First-principles data

A (0 1 0) slab of Ge6Mo2W in Immm (12.3 Å film) was studied in DFT (PBEsol), where its specific surface energy equals 1.76 J/m2.

A neutral Te vacancy (VTe) (site 7 of 8) in HfPd2PtTe8 in P3m1 (36-atom cell) was studied in r²SCAN+SOC, where its average DOS within approximately ±0.4 eV of the Fermi level equals 0.443 states/eV per atom.

Within r2SCAN meta-GGA, a neutral S vacancy (site 2 of 5) in Hf4ZrS10 in P-3m1 (60-atom cell, from the pure elements) (remark: doubtful: it includes the strain energy of another functional's geometry) is found to have an E_form of 4.41 eV.

strontium iron niobate in Fm-3m was studied in r²SCAN+rVV10 (remark: not the ground state), where its largest single-site spin moment (m_max) equals 4.059 μB.

The (010) surface of La2ScTiO6 in P21/c (11.3 Å film) was studied in DFT (PBEsol), where its average DOS within approximately ±0.2 eV of the Fermi level equals 0.202 states/eV per atom, its degree of spin polarisation around EF equals 76.53 % and its largest single-site spin moment (m_max) equals 0.516 μB.

Within r2SCAN meta-GGA, the (010) surface of AuAl in Pnma (8.8 Å film) is found to have a nearest-neighbor distance averaged over all atoms of 2.539 angstrom, a vertical distance between the film's topmost and bottommost nuclei of 6.869 angstrom and a minimum interatomic distance of 2.503 angstrom.

Within TM, MgNZr2 in R3m (remark: doubtful: it includes the strain energy of another functional's geometry) is found to have an enthalpy of formation of -0.94 eV/atom.

A neutral Nb vacancy in Ba2FeNbO6 in Fm-3m (40-atom cell) was studied in PBEsol+DMFT (remark: not the ground state), where its largest screened d-shell local moment in the paramagnetic phase equals 4.048 μB and its largest instantaneous d-electron local moment equals 4.170 μB.